{"compound": "Al1 Cu1 Ni2", "space_group": "I4/mmm, no. 139", "method": "r²SCAN", "a [Å]": 3.734, "c lattice constant [Å]": 6.456, "crystal density [g/cm3]": 7.673, "average nearest-neighbor distance ⟨dNN⟩ [Å]": 2.468, "minimum distance from Al to its nearest neighbors [Å]": 2.468, "distance from aluminum to the furthest atom in its first coordination sphere [Å]": 2.640}
{"compound": "Au2 Cd1 Mg5 Pt4", "space_group": "I4/mmm, no. 139", "system": "at 5 GPa", "method": "r²SCAN", "a [Å]": 4.242, "c lattice constant [Å]": 21.06, "crystal density [g/cm3]": 12.34, "average nearest-neighbor distance ⟨dNN⟩ [Å]": 2.716, "minimum distance from Pt to its nearest neighbors [Å]": 2.679, "distance from platinum to the furthest atom in its first coordination sphere [Å]": 2.999}
{"compound": "NaIn2GaF6", "space_group": "Fm-3m", "method": "r²SCAN", "a [Å]": 8.396, "crystal density [g/cm3]": 4.897, "average nearest-neighbor distance ⟨dNN⟩ [Å]": 2.158, "average distance from In to its 12 nearest neighbors [Å]": 2.975}
{"compound": "Al1 Ga3 P2 Sb2", "space_group": "Cmm2, no. 35", "system": "uniaxial strain ∥ [001]: +4.5%", "method": "HSE06", "a [Å]": 8.092, "length of lattice vector b [Å]": 8.095, "c lattice constant [Å]": 6.087, "crystal density [g/cm3]": 4.511, "average nearest-neighbor distance ⟨dNN⟩ [Å]": 2.485, "minimum distance from P to its nearest neighbors [Å]": 2.432}
{"compound": "Ag1 In1 Se3 Zn1", "space_group": "P1, no. 1", "method": "r²SCAN", "a [Å]": 4.155, "length of lattice vector b [Å]": 6.019, "c lattice constant [Å]": 7.269, "crystal density [g/cm3]": 5.550, "average nearest-neighbor distance ⟨dNN⟩ [Å]": 2.500, "average distance from Se to its 4 nearest neighbors [Å]": 2.575}
{"compound": "Mg5ZnO6", "space_group": "P-3m1", "system": "at 5 GPa", "method": "r²SCAN", "a [Å]": 2.950, "c lattice constant [Å]": 14.44, "crystal density [g/cm3]": 4.315, "average nearest-neighbor distance ⟨dNN⟩ [Å]": 2.080, "minimum distance from O to its nearest neighbors [Å]": 2.067, "distance from oxygen to the furthest atom in its first coordination sphere [Å]": 2.117}
{"compound": "wurtzite beryllium oxide", "space_group": "P63mc, no. 186", "method": "r²SCAN", "a [Å]": 2.694, "c lattice constant [Å]": 4.376, "crystal density [g/cm3]": 3.019, "average nearest-neighbor distance ⟨dNN⟩ [Å]": 1.645, "minimum distance from O to its nearest neighbors [Å]": 1.645, "distance from oxygen to the furthest atom in its first coordination sphere [Å]": 1.654, "experiment": "a = 2.7, c = 4.38 Å (wurtzite), density = 3008 kg/m³, or 3.008 g/cm³ (hexagonal)"}
{"compound": "ordered Ge3.5Si1.5C2", "space_group": "R3m, no. 160", "method": "PBEsol", "a [Å]": 3.449, "c lattice constant [Å]": 63.03, "crystal density [g/cm3]": 4.917, "average nearest-neighbor distance ⟨dNN⟩ [Å]": 2.056}
{"compound": "V3 W1", "space_group": "Cmcm, no. 63", "method": "r²SCAN", "a [Å]": 6.052, "length of lattice vector b [Å]": 8.545, "c lattice constant [Å]": 4.295, "crystal density [g/cm3]": 10.07, "average nearest-neighbor distance ⟨dNN⟩ [Å]": 2.589}
{"compound": "Cu2 Ge1 O3", "space_group": "Cc, no. 9", "method": "r²SCAN", "a [Å]": 5.480, "length of lattice vector b [Å]": 10.65, "c lattice constant [Å]": 5.365, "crystal density [g/cm3]": 5.518, "average nearest-neighbor distance ⟨dNN⟩ [Å]": 1.814, "β (conventional cell) [°]": 107.8}
{"compound": "Cd4 Se5 Sn1", "space_group": "I4/mmm, no. 139", "method": "r²SCAN", "a [Å]": 4.066, "c lattice constant [Å]": 28.74, "crystal density [g/cm3]": 6.734, "average nearest-neighbor distance ⟨dNN⟩ [Å]": 2.831, "minimum distance from Sn to its nearest neighbors [Å]": 2.875, "distance from tin to the furthest atom in its first coordination sphere [Å]": 2.937}
{"compound": "ordered PbSe0.75Te0.25", "space_group": "R-3m, no. 166", "method": "r²SCAN", "a [Å]": 4.432, "c lattice constant [Å]": 43.39, "crystal density [g/cm3]": 8.056, "average nearest-neighbor distance ⟨dNN⟩ [Å]": 3.115}
{"compound": "Ag1 Cu1 S6 Sc2 Sn2", "space_group": "Cm, no. 8", "system": "uniaxial strain ∥ [100]: +1%", "method": "r²SCAN", "a [Å]": 13.65, "length of lattice vector b [Å]": 3.780, "c lattice constant [Å]": 10.14, "crystal density [g/cm3]": 4.385, "average nearest-neighbor distance ⟨dNN⟩ [Å]": 2.439, "minimum distance from Cu to its nearest neighbors [Å]": 2.273}
{"compound": "SiF4 (silicon tetrafluoride)", "space_group": "I-43m, no. 217", "system": "at 6 GPa", "method": "HSE06+D3", "a [Å]": 4.934, "crystal density [g/cm3]": 2.878, "average nearest-neighbor distance ⟨dNN⟩ [Å]": 1.558, "minimum distance from Si to its nearest neighbors [Å]": 1.558, "distance from silicon to the furthest atom in its first coordination sphere [Å]": 1.558, "experiment": "SiF4 (I-43m) at ambient pressure: density = 2.18 g/cm³; SiF4 (cubic, I-43m) at ambient pressure: a = 5.421 Å"}
{"compound": "ordered Sc0.6Al0.4N", "space_group": "R-3m, no. 166", "method": "HSE06", "a [Å]": 3.061, "c lattice constant [Å]": 37.19, "crystal density [g/cm3]": 4.272, "average nearest-neighbor distance ⟨dNN⟩ [Å]": 2.139, "minimum distance from N to its nearest neighbors [Å]": 2.097, "distance from nitrogen to the furthest atom in its first coordination sphere [Å]": 2.204}
{"compound": "SiO2 (silica)", "space_group": "C2, no. 5", "system": "uniaxial strain ∥ [100]: -0.75%", "method": "r²SCAN", "a [Å]": 7.545, "length of lattice vector b [Å]": 11.99, "c lattice constant [Å]": 4.914, "crystal density [g/cm3]": 1.959, "average nearest-neighbor distance ⟨dNN⟩ [Å]": 1.612, "minimum distance from O to its nearest neighbors [Å]": 1.601, "experiment": "unstrained SiO2 (hexagonal): density = 2650 kg/m³, or 2.65 g/cm³ (298 K)"}
{"compound": "PbSnS2", "space_group": "Cm", "method": "r²SCAN+rVV10", "a [Å]": 6.973, "length of lattice vector b [Å]": 4.025, "c lattice constant [Å]": 7.808, "crystal density [g/cm3]": 6.192, "average nearest-neighbor distance ⟨dNN⟩ [Å]": 2.764, "average distance from S to its 3 nearest neighbors [Å]": 2.765, "experiment": "PbSnS2 (teallite, Pnma): density = 6.501 g/cm³"}
{"compound": "ordered PbS0.5Se0.5", "space_group": "I41/amd, no. 141", "system": "at 2 GPa", "method": "HSE06", "a [Å]": 6.006, "c lattice constant [Å]": 12.00, "crystal density [g/cm3]": 8.064, "average nearest-neighbor distance ⟨dNN⟩ [Å]": 2.947, "minimum distance from S to its nearest neighbors [Å]": 2.929, "distance from sulfur to the furthest atom in its first coordination sphere [Å]": 3.004}
{"compound": "Bi1 Mn4 Rh4 Sb3", "space_group": "P-43m, no. 215", "method": "PBEsol", "a [Å]": 6.046, "crystal density [g/cm3]": 9.060, "average nearest-neighbor distance ⟨dNN⟩ [Å]": 2.598}
{"compound": "Cl3 Cs1 Rb2", "space_group": "P-3m1, no. 164", "method": "HSE06", "a [Å]": 4.795, "c lattice constant [Å]": 11.75, "crystal density [g/cm3]": 2.913, "average nearest-neighbor distance ⟨dNN⟩ [Å]": 3.369}
{"compound": "Hf2 S1 Se5 Zr1", "space_group": "Cm, no. 8", "system": "(001)-plane biaxial strain: +2%", "method": "HSE06+D3", "a [Å]": 6.585, "length of lattice vector b [Å]": 11.40, "c lattice constant [Å]": 6.245, "crystal density [g/cm3]": 6.199, "average nearest-neighbor distance ⟨dNN⟩ [Å]": 2.619, "minimum distance from Hf to its nearest neighbors [Å]": 2.542}
{"compound": "NiWO4", "space_group": "P-1", "method": "r²SCAN", "remark": "not the ground state; doubtful: two programs disagree under PBEsol", "a [Å]": 4.583}
{"compound": "ScWN3", "space_group": "P21/m", "method": "PBEsol", "a [Å]": 5.294, "length of lattice vector b [Å]": 3.447, "c lattice constant [Å]": 7.883, "crystal density [g/cm3]": 6.569, "average nearest-neighbor distance ⟨dNN⟩ [Å]": 1.902, "β (conventional cell) [°]": 107.9}
{"compound": "BaAg2GaSn", "space_group": "Imm2", "method": "r²SCAN", "a [Å]": 4.613, "length of lattice vector b [Å]": 4.768, "c lattice constant [Å]": 11.43, "crystal density [g/cm3]": 7.153, "average nearest-neighbor distance ⟨dNN⟩ [Å]": 2.850}